First-principles data

MgSr4O5 (space group I4/mmm, #139)
functional: PBEsol
harmonic mean of the directional hole effective masses: 0.959 m_0
G_Hill: 59.87 GPa
VRH-averaged elastic modulus E: 148.1 GPa
stiffness matrix element C11: 173.1 GPa
stiffness matrix element C12: 60.97 GPa